## Li2Cr3OsO8 (R3m)
DFT (r2SCAN) results
maximum site-projected spin moment: 2.890 Bohr magnetons